Simulation summary

1. K2YBiTe4 (P2/m, no. 10): r²SCAN+rVV10 bulk over shear modulus 1.64, longitudinal sound speed 3.30 km/s, transverse sound speed 1.92 km/s, mean sound speed 2.13 km/s, Debye temperature 192 K, minimum lattice thermal conductivity 0.37 W/(m K)
2. C11H8AgN3O3S (P-1, no. 2): r²SCAN+rVV10 formation energy -0.11 eV/atom
3. SnBi (Imm2, no. 44), 119Sn Mössbauer spectroscopy: r²SCAN+rVV10 isomer shift against CaSnO3 or SnO2 (Sn) 2.76 mm/s, quadrupole splitting (Sn) -0.04 mm/s, field gradient Vzz (Sn) 0.48 ×10²¹ V/m², field gradient's asymmetry (Sn) 0.59
4. Ti4AlCO2 (P6_3/mmc, no. 194): r2SCAN (remark: metallic, and in good metals electrons carry most of the heat) bulk over shear modulus 1.56, longitudinal sound speed 8.67 km/s, transverse sound speed 5.10 km/s, mean sound speed 5.65 km/s, Debye temperature 746 K, minimum lattice thermal conductivity 2.1 W/(m K)